| formula | space group | system | functional | remark | result |
|---|---|---|---|---|---|
| orthorhombic CdHgBeS3 | Imm2, #44 | - | HSE | - | calculated E_g (direct) 1.936 eV; median of the optical transition energies 6.802 eV |
| Nb6Cr2Sn | Imm2 | +3% biaxial strain in the (001) plane | r²SCAN | - | DOS within ~0.2 eV of E_F 1.031 states/eV per atom; total energy per atom referenced to zero strain 23.79 meV per atom; mean biaxial stress (tension positive) 7.495 GPa |
| HfSiGe2O8 | C2/m | C2/m order with 33% unlike pairs | MACE-MPA-0 (machine-learned potential) | - | volume 10 Å³/atom |
| rhombohedral Al2Sc3Y3N8 | R3m, #160 | under uniaxial strain of -0.75% in the [1-100] direction | PET-OMAD-S (machine-learned potential) | - | volume 12 Å³/atom |
| hexagonal Co3U2Si | P6_3/mmc, #194 | +2.4% (0001) biaxial strain | GGA-PBEsol | - | strain along the (0001) plane normal -1.711 % |
| CuPdAu2In | P3m1 | - | GGA-PBEsol | - | E_f -0.1 eV per atom |
| rhombohedral Lu6TeO12 | R-3, #148 | - | r²SCAN | - | E_f -3.4 eV per atom |
| tetragonal GeSc2Te4 | I-4m2, #119 | - | r2SCAN+SOC | - | calculated E_g 0.2 eV |
| orthorhombic Cu3AgCo3 | Imm2, #44 | - | GGA-PBEsol | - | DOS within ~0.2 eV of E_F 0.923 states/eV per atom; electron spin polarization in an energy window around E_F -64.30 %; highest spin moment of any atom 1.560 μB |
| tetragonal Ga2TlAg3S6 | I-4, #82 | - | HSEsol | - | calculated E_g (direct) 1.422 eV; hole effective mass (harmonic mean over directions) 0.439 m_e |
| rhombohedral IrCsF6 | R-3m, #166 | under uniaxial strain of -0.75% in the [0001] direction | MN15-L | - | total magnetic moment per atom 0.2 μB per atom |
| orthorhombic IrAsTe | Pmn2_1, #31 | - | GGA-PBEsol | - | compression modulus 148 GPa |
| hexagonal InLa6Ge2 | P-62m, #189 | same cell size and shape as La6InSn2 | r²SCAN | - | DOS within ~0.2 eV of E_F 1.064 states/eV per atom |
| monoclinic Ni2Pd2CoMn | P2/m, #10 | - | HSE | doubtful | E_f -0.3 eV per atom |
| triclinic C8H26Al2N4 | P-1, #2 | under 1.5 GPa pressure | LDA | - | calculated E_g 3.4 eV |
| orthorhombic Zr2TiC2 | Immm, #71 | +2% (001) biaxial strain | MS1 | - | DOS within ~0.2 eV of E_F 0.508 states/eV per atom |
| orthorhombic TiAgCu3Te4 | I222, #23 | -2.4% (001) biaxial strain | GGA-PBEsol | - | volume 23 Å³/atom |
| monoclinic In2Au3Ag3 | C2, #5 | +3% (001) biaxial strain | r²SCAN | doubtful | total energy per atom referenced to zero strain 7.174 meV per atom |
| tetragonal MnMgSi | P4/nmm, #129 | under uniaxial strain of +2.4% in the [001] direction | PET-OMat-S (machine-learned potential) | - | total energy per atom referenced to zero strain 3.605 meV per atom; stress along the uniaxial loading direction (positive for tension) 3.071 GPa |
| monoclinic NiCu5Co4 | P2/m, #10 | same cell size and shape as Co4Pt5Ni | GGA-PBEsol | - | total magnetic moment per atom 0.7 μB per atom |
| SnSb2Se2Te2 | I-4m2 | - | r²SCAN | doubtful | DOS within ~0.2 eV of E_F 0.275 states/eV per atom |
| orthorhombic Ag2CoSc3 | Cmmm, #65 | -1.2% (001) biaxial strain | HSE | - | volume 18 Å³/atom |
| rhombohedral SbAuF6 | R-3, #148 | - | r²SCAN | - | calculated E_g (direct) 0.729 eV |
| hexagonal Ni7Ti | P-6m2, #187 | - | r²SCAN | doubtful | DOS within ~0.2 eV of E_F 1.327 states/eV per atom; arithmetic mean of the Voigt and Reuss shear moduli 74.48 GPa; isotropic Young's modulus in the Voigt–Reuss–Hill (VRH) scheme 199.9 GPa; elastic tensor component C11 321.8 GPa; elastic tensor component C12 166.8 GPa; elastic tensor component C13 144.0 GPa |